First-principles data

formula & symmetry & system & functional & remark & result \\
\hline
LiNbO3-type ZnSnO3 & R3c & - & DFT-PBEsol & - & shallow-donor binding energy in the hydrogenic effective-mass approximation 11.6 meV; effective donor Bohr radius aD 38.3 Å; total (electronic + ionic) dielectric constant ε0 for screening of a point charge 16.3 \\
monoclinic InHf6N3(20-1) surface & P21/m & - & DFT-PBEsol & - & surface formation energy 1.55 J/m^2 \\
tetragonal Li2MgGeTe4(101) surface & I-4 & - & DFT-r2SCAN & may be polar & surface formation energy 0.37 J/m^2 \\
monoclinic HgSn2As2 & C2/m & without spin polarization & r2SCAN+rVV10 & - & density 7.38 g/cc; cohesive energy 2.77 eV/atom; DOS at EF 0.267 per eV per atom \\